At the ωB97M-V//ωB97X-D3(BJ) level, the gas-phase dissociation SnCl3(NHtBu)⁻ → SnCl2(NHtBu) + Cl⁻ (remark: not checked against measurements) shows an E<sub>diss</sub> at 0 K of 1.94 eV.

According to ωB97M-V//ωB97X-D3(BJ), the gas-phase dissociation SnMe(OH)⁻ → Sn(OH) + CH3⁻ (remark: not checked against measurements) has an E<sub>diss</sub> at 0 K of 3.00 eV.

At the ωB97M-V//ωB97X-D3(BJ) level, MgClI⁻(g) → MgCl(g) + I⁻(g) (remark: not checked against measurements) shows an E<sub>diss</sub> at 0 K of 1.55 eV.

At the ωB97M-V//ωB97X-D3(BJ) level, the fragmentation pathway [TiCl<sub>2</sub>(OH)]⁺ → TiCl(OH) + [Cl]⁺ (gas phase) (remark: not checked against measurements) shows an E<sub>diss</sub> at 0 K of 8.95 eV.

According to ωB97M-V//ωB97X-D3(BJ), the gas-phase dissociation SeMe2⁺ → SeMe + CH3⁺ (remark: not checked against measurements) has an E<sub>diss</sub> at 0 K of 4.11 eV.

At the ωB97M-V//ωB97X-D3(BJ) level, the gas-phase dissociation PtCl2(CO)2⁺ → PtCl2(CO) + CO⁺ (remark: not checked against measurements) shows an E<sub>diss</sub> at 0 K of 6.23 eV.

According to ωB97M-V//ωB97X-D3(BJ), the gas-phase dissociation SnCl3Br⁻ → SnCl3 + Br⁻ (remark: not checked against measurements) has an E<sub>diss</sub> at 0 K of 2.23 eV.

At the ωB97M-V//ωB97X-D3(BJ) level, the gas-phase dissociation GaMeI2⁺ → GaMeI⁺ + I (remark: not checked against measurements) shows an E<sub>diss</sub> at 0 K of 0.71 eV.

At the ωB97M-V//ωB97X-D3(BJ) level, the gas-phase dissociation nPr⁺ (rearranged) → C2H5⁺ + CH2 (parent molecule: propyl radical) (remark: not checked against measurements) shows an E<sub>diss</sub> at 0 K of 5.10 eV.

At the ωB97M-V//ωB97X-D3(BJ) level, the fragmentation pathway [GeF<sub>4</sub>]⁺ → GeF<sub>3</sub> + [F]⁺ (gas phase) (remark: not checked against measurements; unsure, as CCSD(T) disagrees) shows an E<sub>diss</sub> at 0 K of 7.94 eV.

According to ωB97M-V//ωB97X-D3(BJ), anion dissociation (SiHFClI⁻ → SiFClI⁻ + H, gas phase) (remark: not checked against measurements) has an E<sub>diss</sub> at 0 K of 1.54 eV.

At the ωB97M-V//ωB97X-D3(BJ) level, the gas-phase dissociation 4-NCC6H4NH2⁺ → C7H5N2⁺ (SMILES N#Cc1ccc([NH])cc1) + H (parent molecule: 4-aminobenzonitrile) (remark: not checked against measurements) shows an E<sub>diss</sub> at 0 K of 4.40 eV.

According to ωB97M-V//ωB97X-D3(BJ), the gas-phase dissociation Zn(OH)(hfac)⁺ → Zn(OH) + hfac⁺ (rearranged) (hfac: hexafluoroacetylacetonato) (remark: not checked against measurements) has an E<sub>diss</sub> at 0 K of 4.41 eV.

According to ωB97M-V//ωB97X-D3(BJ), the gas-phase dissociation NbO(OMe)2⁺ → Nb(OMe)2 + O⁺ (remark: not checked against measurements) has an E<sub>diss</sub> at 0 K of 13.76 eV.

At the ωB97M-V//ωB97X-D3(BJ) level, the gas-phase dissociation nPrSH⁺ → CH2CH2SH⁺ (rearranged) + CH3 (parent molecule: 1-propanethiol) (remark: not checked against measurements) shows an E<sub>diss</sub> at 0 K of 1.33 eV.

At the ωB97M-V//ωB97X-D3(BJ) level, the gas-phase dissociation SiI(NMe2)2⁺ → SiI(NMe2)⁺ + NMe2 (remark: not checked against measurements) shows an E<sub>diss</sub> at 0 K of 4.52 eV.

According to ωB97M-V//ωB97X-D3(BJ), the gas-phase dissociation TaMe3⁻ → TaMe2 + CH3⁻ (remark: not checked against measurements; a ground state's spin is unsure) has an E<sub>diss</sub> at 0 K of 3.28 eV.

According to ωB97M-V//ωB97X-D3(BJ), MgClI⁻(g) → MgI(g) + Cl⁻(g) (remark: not checked against measurements) has an E<sub>diss</sub> at 0 K of 2.27 eV.

At the ωB97M-V//ωB97X-D3(BJ) level, the gas-phase dissociation HfCl3(StBu)⁺ → HfCl3⁺ + StBu (remark: not checked against measurements) shows an E<sub>diss</sub> at 0 K of 2.81 eV.

According to ωB97M-V//ωB97X-D3(BJ), TiF<sub>2</sub>⁻(g) → TiF(g) + F⁻(g) (remark: not checked against measurements) has an E<sub>diss</sub> at 0 K of 4.13 eV.

According to ωB97M-V//ωB97X-D3(BJ), the gas-phase dissociation Si(NEtMe)(OMe)2⁻ → Si(NEtMe)(OMe) + OCH3⁻ (remark: not checked against measurements) has an E<sub>diss</sub> at 0 K of 2.52 eV.

According to ωB97M-V//ωB97X-D3(BJ), TaCl<sub>3</sub>⁺ formation from gaseous TaCl<sub>3</sub>I⁺ by neutral loss of I (remark: not checked against measurements) has an E<sub>diss</sub> at 0 K of 3.28 eV.

At the ωB97M-V//ωB97X-D3(BJ) level, the fragmentation pathway [InHBr]⁺ → InBr + [H]⁺ (gas phase) (remark: not checked against measurements) shows an E<sub>diss</sub> at 0 K of 7.06 eV.

At the ωB97M-V//ωB97X-D3(BJ) level, the gas-phase dissociation InMe(OMe)⁻ → InMe + OCH3⁻ (remark: not checked against measurements) shows an E<sub>diss</sub> at 0 K of 2.07 eV.

At the ωB97M-V//ωB97X-D3(BJ) level, the gas-phase dissociation Ge(NHMe)(NEtMe)⁻ → Ge(NEtMe)⁻ + NHMe (remark: not checked against measurements; a ground state's spin is unsure; the ion is at best metastable) shows an E<sub>diss</sub> at 0 K of 2.80 eV.

At the ωB97M-V//ωB97X-D3(BJ) level, the gas-phase dissociation LuMe⁺ → Lu + CH3⁺ (remark: not checked against measurements; an atom's spin-orbit lowering may be too small) shows an E<sub>diss</sub> at 0 K of 6.32 eV.

At the ωB97M-V//ωB97X-D3(BJ) level, anion dissociation (ZrCl<sub>4</sub>(NH<sub>3</sub>)⁻ → ZrCl<sub>3</sub>(NH<sub>3</sub>)⁻ + Cl, gas phase) (remark: not checked against measurements) shows an E<sub>diss</sub> at 0 K of 5.16 eV.

According to ωB97M-V//ωB97X-D3(BJ), CClBrI⁻(g) → CClBr(g) + I⁻(g) (remark: not checked against measurements) has an E<sub>diss</sub> at 0 K of 0.88 eV.

At the ωB97M-V//ωB97X-D3(BJ) level, RuCl2⁺ formation from gaseous RuFCl2⁺ by neutral loss of F (remark: not checked against measurements; a ground state's spin is unsure) shows an E<sub>diss</sub> at 0 K of 3.01 eV.

According to ωB97M-V//ωB97X-D3(BJ), the As⁻ + S dissociation channel of gas-phase AsS⁻ (remark: not checked against measurements) has an E<sub>diss</sub> at 0 K of 4.79 eV.

At the ωB97M-V//ωB97X-D3(BJ) level, the gas-phase dissociation NEtMe⁺ (rearranged) → CH3NCHCH3⁺ + H (parent molecule: ethylmethylaminyl radical) (remark: not checked against measurements) shows an E<sub>diss</sub> at 0 K of 4.75 eV.

According to ωB97M-V//ωB97X-D3(BJ), the gas-phase dissociation ZrF2(NMe2)2⁻ → ZrF2(NMe2)⁻ + NMe2 (remark: not checked against measurements; the ion is at best metastable; a dipole-bound anion wouldn't show in this basis) has an E<sub>diss</sub> at 0 K of 3.15 eV.